Calculated properties

At the r²SCAN+rVV10 level, the (110) surface of antiperovskite Ba3SnO (Pm-3m) shows a work function of 1.70 eV.